DFT results

compound & symmetry & case & method & remark & result \\
\hline
OsAl & Pm-3m & Cl trapped at a vacancy of Os, Cl coordinated by 8 Al and 5 Os, vacancy formation energy included, Cl referenced to Cl2 gas and removed Os to elemental Os & PBEsol on rescaled r2SCAN geometries & not checked against measurements & solution energy (without zero-point energy) 2.67 eV; solution energy (with zero-point energy from r2SCAN) 2.68 eV \\
Al3Sc (scandium trialuminide) & Pm-3m & W-for-Sc substitution, element-rich limits at μ_i = μ_i(pure element) or where a vacancy formation energy reaches zero, other compounds neglected & optB86b-vdW on r2SCAN geometries & not checked against measurements & solution energy (Al-rich, W from bulk W) 0.45 eV; solution energy (Sc-rich, W from bulk W) 2.36 eV \\
Ir_i in amorphous Si3N4 & - & q = +1, E_F = E_g/2 above the VBM, average of the lowest-energy sites of all cells & r2SCAN+rVV10 on r2SCAN geometries & not checked against measurements; a learned potential made the glass; the guest binds to a flaw of the glass in some cells & solution energy (against bulk Ir) 2.79 eV; solution energy (against a free Ir atom) -4.79 eV \\
MoSi2 (molybdenum disilicide) & I4/mmm & Al-for-Si substitution & RPBE on r2SCAN geometries & not checked against measurements; may not be converged with the cell's size & solution energy (against bulk Al and bulk Si) 0.04 eV \\
Ti & P63/mmc & F trapped at a vacancy, F next to 5 Ti, including the vacancy's formation, F taken from F2 gas & r2SCAN & not checked against measurements & solution energy (without zero-point energy) -2.28 eV; solution energy (with zero-point energy) -2.25 eV \\
amorphous Al3O3N & - & one H2O molecule, at one cell's lowest site, centred 1.88 Å from the nearest atom of the undisturbed glass, closest contact H to O 1.77 Å & r2SCAN on r2SCAN+rVV10 geometries & not checked against measurements; a learned potential made the glass; bonds of the glass change; for the intact gas, which may also react with the glass & solution energy (from the free gas, negative if bound) 0.08 eV \\
TiN (titanium mononitride) & Fm-3m & B trapped at a vacancy of Ti, B neighboring 3 N, incl. Ti vacancy formation, μ_B from B2H6 with H2 as product, μ_Ti from pure Ti & r2SCAN+rVV10 on rescaled r2SCAN geometries & not checked against measurements & solution energy (without zero-point energy) 4.63 eV; solution energy (with zero-point energy from r2SCAN) 4.33 eV \\
ZrN (zirconium mononitride) & Fm-3m & Si-for-Zr substitution, element-rich limits at μ_i = μ_i(pure element) or where a vacancy formation energy reaches zero, other compounds neglected & PBEsol on r2SCAN geometries & not checked against measurements & solution energy (Zr-rich, Si from bulk Si) 4.13 eV; solution energy (N-rich, Si from bulk Si) 1.16 eV \\
B_i in amorphous Ta2N & - & starting positions at the largest voids, after relaxation, mean over sites & RPBE on r2SCAN geometries & not checked against measurements; a learned potential made the glass; the glass settled further at some sites & solution energy (against bulk B) -0.44 eV \\
NiAl (nickel monoaluminide) & Pm-3m & Br interstitial defect, most favorable position, Br surrounded by 4 Ni and 4 Al atoms, supplied by HBr decomposition with H2 evolution & r2SCAN+rVV10 on rescaled r2SCAN geometries & not checked against measurements; the small cell strains the interstitial, raising its energy & solution energy (without zero-point energy) 8.23 eV; solution energy (with zero-point energy from r2SCAN) 8.25 eV \\
Al_i in amorphous HfSiO4 & - & q = +3, E_F = E_g/2 above the VBM, average of the lowest-energy sites of all cells & PBEsol on r2SCAN geometries & not checked against measurements; a learned potential made the glass & solution energy (against bulk Al) -2.21 eV; solution energy (against a free Al atom) -6.02 eV \\
an extra Ca atom in amorphous AlN & - & charge 0, mean over cells' lowest sites & r2SCAN+rVV10 on r2SCAN geometries & not checked against measurements; a learned potential made the glass & solution energy (against bulk Ca) 0.11 eV; solution energy (against a free Ca atom) -2.12 eV \\